formula; system; theory; remark; result
gaseous TiCpBr⁻; quartet, anion of: bromo(cyclopentadienyl)titanium; r²SCAN-D4//ωB97X-D3(BJ); "the doublet is spin-contaminated, so the true gap may differ much; a ground state's spin is unsure"; ΔE_el(quartet → doublet) 0.33 eV
gaseous MoCl2Br2⁻; quartet, anion of: dibromodichloromolybdenum; r²SCAN-D4//ωB97X-D3(BJ); the doublet is spin-contaminated, so the true gap may differ much; ΔE_el(quartet → doublet) 0.52 eV
gaseous RuCl3; name: ruthenium trichloride; PBE0-D3(BJ)//ωB97X-D3(BJ); -; "ΔE_el(quartet → doublet) 0.48 eV; electronic energy difference (sextet minus quartet) 0.31 eV"
gaseous IrO; name: iridium monoxide; ωB97M-V//ωB97X-D3(BJ); "the doublet is spin-contaminated, so the true gap may differ much; a ground state's spin is unsure"; ΔE_el(quartet → doublet) 0.27 eV
gaseous IrF5⁺; quartet, cation of: iridium pentafluoride; B2GP-PLYP-D3(BJ)//ωB97X-D3(BJ); the doublet is spin-contaminated, so the true gap may differ much; ΔE_el(quartet → doublet) 0.46 eV
gaseous NbH3⁻; quartet, anion of: niobium trihydride; ωB97M-V//ωB97X-D3(BJ); the doublet is spin-contaminated, so the true gap may differ much; ΔE_el(quartet → doublet) 0.54 eV
gaseous Rh(OH)⁺; quartet, cation of: hydroxorhodium; r²SCAN-D4//ωB97X-D3(BJ); "the doublet is spin-contaminated, so the true gap may differ much; a ground state's spin is unsure"; ΔE_el(quartet → doublet) 0.17 eV
gaseous FeCp(NH2)⁺; quartet, cation of: amido(cyclopentadienyl)iron; B2GP-PLYP-D3(BJ)//ωB97X-D3(BJ); "spin-contaminated; a structure keeps a stray imaginary mode"; "ΔE_el(quartet → doublet) 0.15 eV; electronic energy difference (sextet minus quartet) 0.00 eV"
gaseous Ta(OH)⁺; quartet, cation of: hydroxotantalum; r²SCAN-D4//ωB97X-D3(BJ); "the doublet is spin-contaminated, so the true gap may differ much; a ground state's spin is unsure"; ΔE_el(quartet → doublet) 0.23 eV
gaseous MoCl3(NCMe); name: (acetonitrile)trichloromolybdenum; B2GP-PLYP-D3(BJ)//ωB97X-D3(BJ); -; ΔE_el(quartet → doublet) 0.30 eV
gaseous OsBr3; name: osmium tribromide; B2GP-PLYP-D3(BJ)//ωB97X-D3(BJ); the doublet is spin-contaminated, so the true gap may differ much; ΔE_el(quartet → doublet) 0.61 eV
gaseous MoCl4(PMe3)2⁻; quartet, anion of: tetrachlorobis(trimethylphosphine)molybdenum; ωB97M-V//ωB97X-D3(BJ); the doublet is spin-contaminated, so the true gap may differ much; ΔE_el(quartet → doublet) 0.54 eV
gaseous Co(SiCl3)⁺; quartet, rearranged, cation of: (trichlorosilyl)cobalt; PBE0-D3(BJ)//ωB97X-D3(BJ); "the doublet is spin-contaminated, so the true gap may differ much; a ground state's spin is unsure"; ΔE_el(quartet → doublet) 0.20 eV
gaseous CoOCl2; name: dichlorooxocobalt; B2GP-PLYP-D3(BJ)//ωB97X-D3(BJ); the doublet is spin-contaminated, so the true gap may differ much; ΔE_el(quartet → doublet) 0.56 eV
gaseous MoO(OMe); name: methoxooxomolybdenum; ωB97M-V//ωB97X-D3(BJ); the doublet is spin-contaminated, so the true gap may differ much; ΔE_el(quartet → doublet) 0.50 eV
gaseous CoOF2; name: difluorooxocobalt; PBE0-D3(BJ)//ωB97X-D3(BJ); the doublet is spin-contaminated, so the true gap may differ much; ΔE_el(quartet → doublet) 0.53 eV